alpha-quartz silicon dioxide (P3_221, No. 154), O monovacancy complexed with a H interstitial defect, charge -1, atom: O with 2 Si at 1.59 to 1.77 Å, 2.4 Å from the defect | HSE06 ΔSCF on r2SCAN geometries (remark: such values missed their lab check) | O 1s core-level shift (CLS) referenced to the ideal bulk crystal -2.50 eV
single Cl dopant replacing a host atom 5.2 Å under the Mo(111) surface | BEEF-vdW on rescaled rev-vdW-DF2 geometries (remark: the same calculation in rev-vdW-DF2 missed its lab check on pure metals) | Cl-for-Mo substitutional energy with μ(Cl) = E(HCl, gas) − ½E(H2, gas) and μ(Mo) = E(solid Mo) per atom 4.30 eV
SiHCl(ads) → SiCl(ads) + H(ads) on Si-terminated C54-phase TiSi2(111) | rev-vdW-DF2 | length of the breaking Si-H bond in the transition state 2.32 angstrom | magnitude of the imaginary frequency at the transition state in the rigid-slab approximation 437 cm^-1 | Bader charge on the adsorbate in the transition state (net) -0.63 e | zero-point vibrational energy correction to the forward reaction barrier -0.08 eV
adlayer of atomic Ni on Ni-terminated δ-Ni2Si(100) (axes b < a < c), surface cell area 1.05 nm² | rev-vdW-DF2 (remark: not checked against measurements) | E_f per adsorbate at 1.0 nm⁻² (average, referenced to bulk Ni) 0.06 eV | E_f per adsorbate at 22.9 nm⁻² (average, referenced to bulk Ni) 0.17 eV